Simulation summary

orthorhombic Mg7V8O15 [Immm, No. 71] was studied in r2SCAN meta-GGA, where its ΔH_f equals -2.56 eV/atom. Sc2W3O12 [Pbcn] was studied in HSE06 hybrid DFT, where its theoretical E_g (direct) equals 5.95 eV and its theoretical band-gap energy (incl. SOC) equals 5.83 eV. triclinic Ca5Zn7Mo6O30 [P1, No. 1] was studied in r2SCAN meta-GGA, where its bulk modulus K equals 66 GPa. the orthorhombic Ni2GaSi3 (011) surface [C222_1, No. 20] (no spin) was studied in r2SCAN meta-GGA, where its γ_surf equals 1.49 J m⁻². Within r2SCAN meta-GGA, Pt3Be [Pm-3m] is found to have an average volume per atom of 13.9 Å³ per atom. rhombohedral Ba4Sr5Mn8TiO27 [R3m, No. 160] was studied in HSE06 hybrid DFT, where its theoretical E_g (direct) equals 3.66 eV. monoclinic AgBi2O6 [C2/m, No. 12] was studied in r2SCAN meta-GGA, where its largest local moment equals 0.41 μB, its magnetization equals 0.00 T and its energy by which FM order is favored over the best competing order equals -33 meV per magnetic atom. rhombohedral In3Se4S [R-3m, No. 166] was studied in r2SCAN+rVV10, where its density equals 5.85 g/cc, its signed distance to the hull of all other phases (positive above) equals 122 meV/atom, its E_coh equals 3.26 eV/atom and its DOS at the Fermi level equals 0.49 per eV per atom. Within HSE06 hybrid DFT, Ba12SrO6(O2)7 [I4mm] is found to have a theoretical bandgap of 2.74 eV. the cubic AgHF2 (100) surface [Pa-3, No. 205] was studied in r2SCAN meta-GGA, where its γ_surf equals 0.15 J m⁻². clinopyroxene NaInGe2O6 was studied in HSE06 hybrid DFT, where its net magnetization equals 0.00 μB/atom. Within r2SCAN meta-GGA, monoclinic Ba2Sr3O(O2)4 [C2/m, No. 12] is found to have a density of 5.15 g/cc, a signed distance to the hull of all other phases (positive above) of 33 meV/atom and an E_coh of 4.69 eV/atom. trigonal Ba12Pd23B [P3m1, No. 156] (element: B) was studied in r2SCAN meta-GGA, where its V_zz(B) equals 0.74 10²¹ V/m², its asymmetry parameter of the electric field gradient at the boron site equals 0.00, its C_Q(¹¹B) equals 0.72 MHz and its ν_NQR(¹¹B) equals 0.36 MHz. trigonal MgBe4N3 [P-31m, No. 162] was studied in r2SCAN meta-GGA, where its ΔH_f equals -0.91 eV/atom. Within r2SCAN meta-GGA, the (0001) surface of AlSn3I5Cl4 [P-3] (remark: about 1.7 eV less on a face of like energy) is found to have a depth of the valence band maximum below the vacuum level in semilocal DFT of 7.91 eV and a semilocal EA of 5.58 eV. AlTi15O32 [I-4m2] was studied in HSE06 hybrid DFT, where its ΔH_f equals -3.13 eV/atom. tetragonal ordered CoRuGa0.5Al1.5 [P4/nmm, No. 129] was studied in r2SCAN meta-GGA, where its net magnetization equals 0.00 μB/atom. triclinic Cu5InSi2Se8 [P1, No. 1] was studied in r2SCANh, where its theoretical bandgap equals 1.04 eV. Within r2SCAN meta-GGA, tetragonal ThPd8 [I4/mmm, No. 139] is found to have a ΔH_f of -0.49 eV/atom. Within r2SCAN+rVV10, monoclinic Ra5Sb4Te3 [C2/m, No. 12] is found to have an average volume per atom of 44.1 Å³ per atom. tetragonal Ba8ScHf3Ta4O24 [P4/mmm, No. 123] was studied in r2SCAN meta-GGA, where its bulk modulus K equals 177 GPa. Within r2SCAN+rVV10, monoclinic Hg(HF)2(OH)F [P2_1/m, No. 11] is found to have a theoretical bandgap of 3.22 eV. the α-Cr2O3 (01-12) surface was studied in RPBE, where its ΔE_H (RPBE) equals 0.29 eV. rhombohedral Mg13Al2O16 [R-3m, No. 166] was studied in r2SCAN meta-GGA, where its net magnetization equals 0.00 μB/atom. the tetragonal CuMgZnAlS4 (101) surface [I-4, No. 82] was studied in r2SCAN meta-GGA, where its γ_surf equals 0.65 J m⁻². trigonal CsPt5Ga8 [P-3m1, No. 164] was studied in r2SCAN meta-GGA, where its bulk modulus K equals 78 GPa. trigonal MgMn2GaSiTe6 [P31c, No. 159] was studied in r2SCAN meta-GGA, where its bulk modulus K equals 40 GPa. Within r2SCAN+rVV10, tetragonal SrLaYScO5Cl [P4/nmm, No. 129] is found to have a density of 5.10 g/cc, a signed distance to the hull of all other phases (positive above) of 81 meV/atom and an E_coh of 6.63 eV/atom. Within r2SCAN meta-GGA, orthorhombic Cr2B9P13 [Amm2, No. 38] is found to have a net magnetization of 0.00 μB/atom. tetragonal LaCo3Al3 [P4/nmm, No. 129] was studied in r2SCAN meta-GGA, where its ΔH_f equals -0.40 eV/atom. Within r2SCAN+rVV10, orthorhombic Y2HfS5 [Pnma, No. 62] is found to have a density of 5.36 g/cc, a signed distance to the hull of all other phases (positive above) of -13 meV/atom and an E_coh of 6.05 eV/atom. The (10-14) surface of ScZrAs2 [R-3m] was studied in r2SCAN meta-GGA, where its γ_surf equals 0.73 J m⁻².